Calculations on tetragonal hafnium(IV) oxide with PW91 (remark: doubtful: it includes the strain energy of another functional's geometry) yield an energy relative to the P21/c structure of 48.73 meV/atom.
With DFT-PBE, we obtain for tetragonal WO3 [P4/ncc] (remark: doubtful: it includes the strain energy of another functional's geometry) an energy relative to the P21/c structure of 2.21 meV/atom.
With SevenNet-0 (machine-learned potential), we obtain for disilver telluride (Ag2Te) [I4/mmm] an energy relative to the P21/c structure of 15.13 meV/atom.
With DFT-PBEsol, we obtain for rutile (titanium(IV) oxide) an energy relative to the P21/c structure of -4.47 meV/atom.
Calculations on zirconium(IV) selenide (ZrSe2) [P42/nmc] with rVV10 yield an energy relative to the P21/c structure of 158.8 meV/atom.